{"formula": "monoclinic HfO₂", "case": "defect pair of an interstitial nitrogen atom and a titanium-for-hafnium substitution, charge state +3", "xc": "r²SCAN", "Hf Bader charge (one atom, 3.7 Å from the defect center) [e]": 2.65, "Hf Bader charge (one atom, 3.8 Å from the defect center) [e]": 2.64}